Calculated properties

According to r2SCAN+rVV10, a single Zr adatom on uncoated AlN(10-10) (remark: this method missed its lab check on metal adatoms) has an E_ads (vs. isolated atom, negative = bound) of -4.520 eV. At the PBEsol on HSE06 geometries level, Sn on Si's site next to interstitial Co in diamond cubic Si [Fd-3m] (charge +1, spin 1, about C2v symmetry, nucleus: Si with 4 Si at 2.35 to 2.39 Å and 1 Co at 2.76 Å, 2.76 Å from the atom with the most spin, mean of 4 alike) (remark: the isotropic part lacks core polarization) shows an isotropic hyperfine constant a(²⁹Si) of -6.87 MHz and an anisotropic ²⁹Si hyperfine constant b (A∥ = a + 2b) of -1.94 MHz. At the r²SCAN level, tungsten replacing carbon at the Shockley partial of 30° character in C [Fd-3m] (Burgers vector 1/6⟨112⟩, line along ⟨110⟩, glide plane (111), core structure: glide set, with its core atoms paired along the line, one defect per 10.1 Å of line) (remark: this method missed its lab check in Si) shows an Eb to the dislocation (Eb > 0 attractive), EF − E_VBM = 0.07 eV of 4.21 eV and an Eb to the dislocation (Eb > 0 attractive), EF − E_VBM = 4.16 eV of 8.32 eV. At the PBEsol level, a V adatom on Pd(100) (remark: the adatom is metastable, as it's lower once it enters or rearranges the surface) shows a ΔEex (exchange with a surface atom) of -0.478 eV. According to PBEsol on HSE06 geometries, a F substitutional on O neighboring a Ti substitutional on Mg in B1 MgO (charge 0, spin 3/2, about Cs symmetry, nucleus: Ti with 5 O at 2.22 to 2.23 Å and 1 F at 2.28 Å, part of the defect and with the most spin) (remark: transition-metal guests' couplings missed their lab check; much of the isotropic part may be the PAW potential's error; the orbital term is left out, and may be large) has a ⁴⁷Ti isotropic hyperfine coupling constant of 10.2 MHz. At the RPBE on r2SCAN geometries level, Rh diffusion by exchange with a vacancy in CMo2 [Pbcn] (on Mo's site, paired with a vacancy of Mo, axes a < c < b) (remark: the same calculation in r2SCAN missed its lab check) shows an extrinsic diffusion activation energy (fixed vacancy concentration) of 2.32 eV. According to DD-r2SCAN, Te on O's site in bixbyite In2O3 [Ia-3] (net spin 0 μB at charge +6 and 1 μB at charge +5, in a metastable form at charge +6) (remark: it has rearranged away from the named sites; a lower state was found; one charge is never the lowest (negative U); an unsure charge correction; one vibration describes it poorly; the host also self-traps holes; from an extrapolated curve; such barriers missed their lab check, and real ones can be far lower) has a Marcus barrier for valence-band hole capture by the +5 charge state of 0.01 eV. According to optB88-vdW on rev-vdW-DF2 geometries, an ordered monolayer of the carboxylic acid C7H5F9O2 (R-COOH → RCOO* + ½ H2, R = 1H,1H,2H,2H-perfluorohexyl) on bare Ag(111) (2.78 molecules per nm², 1 per cell) (remark: not checked against measurements) has a ΔE_rxn per molecule (vs uncoated surface + gas, negative if favourable) of -0.97 eV. At the PBEsol (partly with r2SCAN force constants) + T-matrix and Boltzmann transport level, Cr on Zn's site in wurtzite ZnO [P63mc] (charge +1, 3 unpaired electrons, no free-carrier scattering, 1e20 defects/cm³) (remark: the same calculation in r2SCAN missed its lab check on dopants that give free carriers; the defect's scattering is probably a little low; leaves out scattering by the defect's spin or reorientation; the longest shear waves are probably too slow; the force constants are rough; sensitive to a small gap between the defect's levels) shows an average phonon-defect relaxation rate 1/τ at 0.5 THz, force-constant change only of 0.11 ns⁻¹ and an average phonon-defect relaxation rate 1/τ at 1 THz, force-constant change only of 2.3 ns⁻¹. At the G0W0@ωB97X-D3(BJ)//ωB97X-D3(BJ) level, gaseous Mn(iPr-amd)2 (name: bis(N,N'-diisopropylacetamidinato)manganese) (remark: not checked against measurements) shows an EB of occupied level 13 (numbered from the HOMO, degenerate levels grouped) of 10.8 eV, an EB of occupied level 14 (numbered from the HOMO, degenerate levels grouped) of 10.9 eV, an EB of occupied level 15 (numbered from the HOMO, degenerate levels grouped) of 11.5 eV, an EB of occupied level 16 (numbered from the HOMO, degenerate levels grouped) of 11.8 eV, an EB of occupied level 17 (numbered from the HOMO, degenerate levels grouped) of 12.0 eV and an EB of occupied level 18 (numbered from the HOMO, degenerate levels grouped) of 12.2 eV. At the B3LYP-D4/C-PCM with 12 explicit outer waters level, [V(H3SiO4)(H2O)5]2+ in water (octahedral, triplet, ligand bound by 1 O, protonated at O ×3; ligand, in any protonation state: silicate) shows a mean vanadium–ligand oxygen bond length of 1.915 angstrom, an average V–OH₂ bond length of 2.050 angstrom, a number of hydrogen bonds donated to outer-sphere water molecules of 10 and a number of H-bonds accepted by the solute from the outer waters of 2. According to r2SCAN on r2SCAN+rVV10 geometries, a C atom (in CHO2; bonded to H and 2 O) of reacted HCOOH (split into CHO2 (on Ga) and H (on N)) on bare GaN(10-10) (coverage 1.01 per nm²) (remark: other products may be lower; less sure, as electrons probably drifted into a level that the hole pulls down) has a Bader charge of C with the core hole (hole charge included) of 0.47 e and a Bader electrons gained by the adsorbate upon core-hole creation (overestimates the charge transfer) of 0.53. According to PBEsol on r2SCAN geometries, a Sn substitutional on Nb in Al3Nb [I4/mmm] (rich limits set by the pure elements or spontaneous vacancies, ignoring other compounds) (remark: not checked against measurements) has a Sn impurity formation energy in the Nb-rich limit, referenced to bulk Sn of 4.41 eV and a Sn impurity formation energy in the Al-rich limit, referenced to bulk Sn of 2.71 eV. At the DD-r2SCAN level, a Ga substitutional on Si neighboring a C interstitial in 4H-CSi (in its lowest form at each charge) (remark: not checked against measurements) shows a relaxation volume ΔV_rel of the 0 charge state of 14.8 Å3, a formation energy sensitivity to equibiaxial tensile strain in the (001) plane for the defect with charge 0, ∂E_form/∂ε of -463 meV/%, a rate of change of the formation energy with uniaxial-stress tensile strain along [100], q = 0, lowest value over orientations of -315 meV/% and a strain sensitivity of the defect formation energy under [100] uniaxial tensile stress, signed maximum over orientations (q = 0) of -119 meV/%. At the HSE06-D3(BJ)//r2SCAN+rVV10 level, the etch reaction ZnCl2(s) + H2O(g) → ZnCl(OH)(g) + HCl(g) of bulk ZnCl2 [Pna21] (remark: only r2SCAN+rVV10 has a lab check's verdict) shows a ΔE_overall per atom removed of 2.64 eV. At the r2SCAN+rVV10 level, the etch step (*N)2SiF2 + HF(g) + MeOH(g) → (*N)SiF3 + *NH + CH3OH(g) (HF breaking the Si-N back bond, with MeOH as the proton's relay; once the site has reacted with 1 HF; the site also has a dative bond to *NH2) on β-Si3N4(0001) with 6.0 NH2 and 6.0 NH per nm² (1.50 nm² cell) (remark: the product has a lower form) shows a highest occupied eigenvalue of the reacted slab, referenced to the vacuum level, with no gas-phase products present of -4.53 eV and a bottom of the slab's unoccupied states relative to vacuum at the end of the step, with any evolved gas removed of -0.58 eV.